First-principles data

Calculations on a (100)-oriented surface of BaIrCu (space group C2/m) (21.2 Å film) with GGA-PBEsol yield a density of states within about 0.2 eV of the Fermi energy of 0.420 states/eV per atom. With GGA-PBEsol, we obtain for the (10-10) surface of Mg6RhBi2 (space group P-62m) (21.1 Å film) a density of states within about 0.2 eV of the Fermi energy of 0.273 states/eV per atom. With rMS-RPBEl, we obtain for a film, in (0001) orientation, of Ti$_{2}$VMo$_{2}$ (about 14 Å thick (on the ordered crystal's own axes)) a density of states within about 0.2 eV of the Fermi energy of 1.187 states/eV per atom. Calculations on a (100)-oriented surface of NbRuNiAl (space group I-4m2) (8.0 Å film) with r²SCAN yield a density of states within about 0.2 eV of the Fermi energy of 0.762 states/eV per atom. With r2SCAN+SOC, we obtain for the (100) surface of LuCu2Si2 (space group I4/mmm) (3.9 Å film) a density of states within about 0.2 eV of the Fermi energy of 0.266 states/eV per atom. Calculations on a (001)-oriented surface of Zr$_{3}$Al$_{2}$O (space group P4$_{1}$32) (3.7 Å film) with r²SCAN yield a density of states within about 0.2 eV of the Fermi energy of 0.836 states/eV per atom. Calculations on the (11-20) surface of AuInBi (space group P63mc) (9.0 Å film) with HSE yield a density of states within about 0.2 eV of the Fermi energy of 0.268 states/eV per atom. With HSE, we obtain for a (101)-oriented surface of Hf$_{4}$InSn (space group P4/mcc) (8.6 Å film) a density of states within about 0.2 eV of the Fermi energy of 0.542 states/eV per atom.